First-principles data

Crystal  Space group  Functional  Result
monoclinic C<sub>12</sub>H<sub>12</sub>CaN<sub>2</sub>O<sub>8</sub>  #14  r2SCAN+rVV10  mean atoms-in-molecules (AIM) basin volume for Ca 11.7 Å³; mean atoms-in-molecules (AIM) basin volume for C 9.2 Å³; mean atoms-in-molecules (AIM) basin volume for O 17.2 Å³; mean atoms-in-molecules (AIM) basin volume for N 9.6 Å³; mean atoms-in-molecules (AIM) basin volume for H 4.3 Å³
hexagonal Au<sub>3</sub>Sr<sub>7</sub>  #186  DFT (r2SCAN)  mean atoms-in-molecules (AIM) basin volume for Sr 31.1 Å³; mean atoms-in-molecules (AIM) basin volume for Au 55.5 Å³
Rb3SmDy2S6  C2/m  r2SCAN+rVV10  mean atoms-in-molecules (AIM) basin volume for Rb 27.2 Å³; mean atoms-in-molecules (AIM) basin volume for Sm 17.9 Å³; mean atoms-in-molecules (AIM) basin volume for Dy 15.9 Å³; mean atoms-in-molecules (AIM) basin volume for S 32.7 Å³
monoclinic Ba<sub>3</sub>O<sub>6</sub>Sb  #14  DFT (r2SCAN)  mean atoms-in-molecules (AIM) basin volume for Ba 24.1 Å³; mean atoms-in-molecules (AIM) basin volume for Sb 9.0 Å³; mean atoms-in-molecules (AIM) basin volume for O 15.7 Å³
tetragonal Ga<sub>2</sub>IrPdSr  #129  DFT (r2SCAN)  mean atoms-in-molecules (AIM) basin volume for Sr 17.9 Å³; mean atoms-in-molecules (AIM) basin volume for Ir 23.1 Å³; mean atoms-in-molecules (AIM) basin volume for Pd 24.5 Å³; mean atoms-in-molecules (AIM) basin volume for Ga 16.0 Å³
KHgBC3N3Cl  P21/c  DFT (r2SCAN)  mean atoms-in-molecules (AIM) basin volume for K 21.3 Å³; mean atoms-in-molecules (AIM) basin volume for Hg 30.1 Å³; mean atoms-in-molecules (AIM) basin volume for B 3.3 Å³; mean atoms-in-molecules (AIM) basin volume for C 12.0 Å³; mean atoms-in-molecules (AIM) basin volume for N 22.3 Å³; mean atoms-in-molecules (AIM) basin volume for Cl 34.5 Å³
hexagonal AlCu<sub>6</sub>Mn  #187  DFT (r2SCAN)  mean atoms-in-molecules (AIM) basin volume for Mn 11.1 Å³; mean atoms-in-molecules (AIM) basin volume for Cu 13.2 Å³; mean atoms-in-molecules (AIM) basin volume for Al 7.4 Å³
LaCu2AlGe  P4/nmm  DFT (r2SCAN)  mean atoms-in-molecules (AIM) basin volume for La 21.5 Å³; mean atoms-in-molecules (AIM) basin volume for Cu 18.7 Å³; mean atoms-in-molecules (AIM) basin volume for Al 12.4 Å³; mean atoms-in-molecules (AIM) basin volume for Ge 20.1 Å³
orthorhombic HfMnTi<sub>2</sub>  #71  DFT (r2SCAN)  mean atoms-in-molecules (AIM) basin volume for Hf 17.9 Å³; mean atoms-in-molecules (AIM) basin volume for Ti 13.5 Å³; mean atoms-in-molecules (AIM) basin volume for Mn 20.8 Å³
PtZnGe  F-43m  DFT (r2SCAN)  mean atoms-in-molecules (AIM) basin volume for Pt 22.5 Å³; mean atoms-in-molecules (AIM) basin volume for Zn 12.8 Å³; mean atoms-in-molecules (AIM) basin volume for Ge 16.6 Å³
monoclinic C<sub>16</sub>H<sub>6</sub>N<sub>4</sub>O<sub>4</sub>  #4  r2SCAN+rVV10  mean atoms-in-molecules (AIM) basin volume for C 9.6 Å³; mean atoms-in-molecules (AIM) basin volume for H 5.3 Å³; mean atoms-in-molecules (AIM) basin volume for O 16.2 Å³; mean atoms-in-molecules (AIM) basin volume for N 14.3 Å³
tetragonal SiTi<sub>3</sub>  #86  DFT (r2SCAN)  mean atoms-in-molecules (AIM) basin volume for Ti 13.8 Å³; mean atoms-in-molecules (AIM) basin volume for Si 24.0 Å³
hexagonal Cl<sub>2</sub>HLu  #194  r2SCAN+rVV10  mean atoms-in-molecules (AIM) basin volume for Lu 12.5 Å³; mean atoms-in-molecules (AIM) basin volume for H 6.5 Å³; mean atoms-in-molecules (AIM) basin volume for Cl 27.2 Å³
orthorhombic CdMgSe<sub>2</sub>  #26  r2SCAN+rVV10  mean atoms-in-molecules (AIM) basin volume for Mg 6.8 Å³; mean atoms-in-molecules (AIM) basin volume for Cd 21.9 Å³; mean atoms-in-molecules (AIM) basin volume for Se 40.0 Å³
SrRhPd2B  P4/mmm  DFT (r2SCAN)  mean atoms-in-molecules (AIM) basin volume for Sr 15.6 Å³; mean atoms-in-molecules (AIM) basin volume for Rh 19.2 Å³; mean atoms-in-molecules (AIM) basin volume for Pd 18.8 Å³; mean atoms-in-molecules (AIM) basin volume for B 7.5 Å³
orthorhombic PdSn<sub>8</sub>Y<sub>4</sub>  #25  DFT (r2SCAN)  mean atoms-in-molecules (AIM) basin volume for Y 17.4 Å³; mean atoms-in-molecules (AIM) basin volume for Pd 23.1 Å³; mean atoms-in-molecules (AIM) basin volume for Sn 30.0 Å³